[RPBE] Fe₆Ge₂B (101̄0) (P6̄2m, no. 189): Ead of O using RPBE = -0.344 eV
[RPBE] Mn3Pd5Sn2 (R-3m), (11-20) surface, slab: large: Ead of O using RPBE = -0.20 eV, ΔE_ads(CO) at the RPBE level = -0.72 eV, relative adsorption energy Ead(O) − Ead(CO) at the RPBE level = 0.52 eV
[RPBE] Y₂FeC₄ (0 1 0) (Ibam, no. 72): Ead of O using RPBE = -0.182 eV
[RPBE] GdCo₄B₄ (0 0 1) (P4₂/nmc, no. 137): Ead of O using RPBE = -0.907 eV
[RPBE] YPtGe (Pnma), (101) surface: Ead of O using RPBE = -1.097 eV
[RPBE] ScIr5 (Cmmm), (131) surface: Ead of O using RPBE = -0.17 eV, ΔE_ads(CO) at the RPBE level = -2.05 eV, relative adsorption energy Ead(O) − Ead(CO) at the RPBE level = 1.88 eV
[RPBE] ZnGa₂GeN₄ (1 1 0) (Pmn2₁, no. 31): Ead of O using RPBE = 2.38 eV, ΔE_ads(CO) at the RPBE level = -0.16 eV, relative adsorption energy Ead(O) − Ead(CO) at the RPBE level = 2.54 eV
[RPBE] BiCu₂O₄ (1 1 0) (I4₁/a, no. 88): Ead of O using RPBE = 2.22 eV
[RPBE] TaFe (0001) (R3̄m, no. 166): Ead of O using RPBE = -1.887 eV
[RPBE] La2In3Sn3 (Pmmm), (112) surface: Ead of O using RPBE = -0.55 eV, ΔE_ads(CO) at the RPBE level = -0.48 eV, relative adsorption energy Ead(O) − Ead(CO) at the RPBE level = -0.07 eV
[RPBE] Cu7Ge (Fm-3m), (111) surface (remark: relaxed again to a volume 8% larger than its try's): Ead of O using RPBE = 0.98 eV
[RPBE] Pt₃S₄ (0001) (R3̄m, no. 166): Ead of O using RPBE = 1.35 eV, ΔE_ads(CO) at the RPBE level = -0.01 eV, relative adsorption energy Ead(O) − Ead(CO) at the RPBE level = 1.36 eV
[RPBE] LaNi2P2 (I4/mmm), (103) surface: Ead of O using RPBE = -0.75 eV, Ead of N using RPBE = -0.15 eV, ΔE_N* − ΔE_O* (RPBE) = 0.603 eV
[RPBE] Sm₃Pt₈Ge₃ (1 1 2) (C2/m, no. 12), slab: large: Ead of O using RPBE = -0.59 eV
[RPBE] Sc₃Ir₄Zn (1 1 0) (P4/mmm, no. 123): Ead of O using RPBE = -1.30 eV
[RPBE] SrIn₂Sn₂ (101̄1) (P3̄m1, no. 164): Ead of O using RPBE = -0.17 eV, ΔE_ads(CO) at the RPBE level = -0.24 eV, relative adsorption energy Ead(O) − Ead(CO) at the RPBE level = 0.07 eV
[RPBE] Ti4GaN2 (Cmcm), (130) surface: Ead of O using RPBE = -2.39 eV
[RPBE] Mn₂Co₃Al (0 1 0) (Cmmm, no. 65): Ead of O using RPBE = -0.91 eV, Ead of C using RPBE = 1.15 eV, ΔE_C* − ΔE_O* (RPBE) = 2.067 eV
[RPBE] YHf₂N₃ (101̄2) (P3̄m1, no. 164): Ead of O using RPBE = -1.188 eV
[RPBE] La2Ni4SnSb3 (P-4m2), (112) surface: Ead of O using RPBE = -0.621 eV